Computed values

Compound, Space group, Functional, Remark, Electronic density of states near the Fermi level (within about 0.4 eV) [states/eV per atom], Spin polarisation in the vicinity of the Fermi level [%], Maximum atom-resolved spin moment [μ_B]
Co2Pd2Ni5, No. 12, hybrid DFT (HSE06), doubtful: the cell isn't fully relaxed, 0.281, -24.72, 2.194
MnPt4Pd3, No. 139, vdW-DF2, -, 1.112, 14.41, 3.562